Within LAK ΔSCF on r2SCAN geometries, an O atom (of a hydroxyl; neighbours Ga at 1.83 Å (which has 4 O), Ga at 1.94 Å (4 O); H at 1.006 Å; 1.01 Å from the defect) at interstitial H (charge +1; as a hydroxyl; nearest metals Ga at 2.3 Å, Ga at 2.4 Å, Ga at 2.4 Å, Ga at 2.5 Å and Ga at 2.9 Å) in amorphous Ga2O3 (remark: a learned potential made the glass; without the cell's charged background, about 0.2 eV higher per unit of positive charge) is found to have a core-level O 1s binding-energy shift (relative to its element's mean in the defect-free film) of 1.25 eV.
Within PBEsol on HSE06 geometries, a defect pair of Zr substituting for In and a vacant In site (Zr_In–Va_In) in bixbyite In2O3 (space group Ia-3) (charge -1, spin 1/2, on the In site with 6 O at a mean 2.18 Å and the In site with 6 O at a mean 2.19 Å, about C1 symmetry, nucleus: O with 4 In at 2.14 to 2.27 Å, 2.67 Å from the atom with the most spin) (remark: this charge is never the stable one) is found to have an isotropic ¹⁷O hyperfine coupling a of -0.71 MHz, an axial ¹⁷O hyperfine coupling b (A∥ = a + 2b) of -10.5 MHz, a quadrupole coupling eQVzz/h of ¹⁷O of 1.76 MHz and a net spin on the atom (in its Voronoi cell) of 0.062 electrons.
Within r2SCAN molecular dynamics, one impact of a neutral 5 eV F atom on (2×1)-reconstructed silicon (100) surface with one bromine atom bonded to each dimer atom (normal-incidence trajectory, lateral offset 0.93 Å from Br (2.1 Å above top) and 0.70 Å from Si (at top), T = 0 K, depths from the top host atom (positive into the slab)) (remark: one trajectory, not a mean) is found to have a gain in potential energy (at 181.6 fs) of 2.32 eV and a gain in potential energy (at 517.6 fs) of 1.48 eV.
the gas-phase protolysis W(NH2)3Br2 + NH3 → W(NH2)4Br + HBr was studied in PBE0-D3(BJ)//ωB97X-D3(BJ) (remark: the same calculation in ωB97M-V missed its lab check on transition metals' reaction enthalpies; strong spin-orbit coupling is left out), where its reaction enthalpy at 298 K equals 70.9 kJ/mol.
Within r2SCAN on PBEsol geometries, a random distribution of Zr on the Mo sublattice of Mo (space group Im-3m) (defect-to-lattice-site ratio 12.0:100) is found to have a density of states at the Fermi level of 0.51 states/(eV atom).
Within harmonic transition-state theory on RPBE//rev-vdW-DF2, the reaction N2H4* → NH2NH* + H* on Rh(211) precovered with 2.8 CH2CHCH2 per nm² (1.07 nm² cell) is found to have a log10 of the forward rate constant in s⁻¹ (200 °C) of 6.8, a log10 of the forward rate constant in s⁻¹ (300 °C) of 7.9 and a log10 of the forward rate constant in s⁻¹ (400 °C) of 8.7.
Substitutional S (W site) at the mixed-character 1/2⟨111⟩ dislocation with 71° between line and Burgers vector in W (space group Im-3m) (Burgers vector b = 1/2⟨111⟩, ξ = ⟨111⟩, glide on (110), linear defect density of 1 per 8.2 Å) was studied in PBEsol, where its distance from S to its nearest atom (in the bulk) equals 2.48 Å and its Löwdin charge of S (in the bulk) equals 0.04 e.
Within RPBE//r2SCAN+rVV10, the reaction N(surface) + 3/2 Br2(g) → 3 Br(surface) + 1/2 N2(g) on initially bare β-Si3N4(10-10) surface after substitution of 3 Br for each of 0.8 N atoms per nm² (surface area of 1.32 nm² per cell) (remark: not checked against measurements; a rebuilt layer, which a real surface needn't reach) is found to have a mean reaction energy (from zero up to this coverage) of -7.52 eV.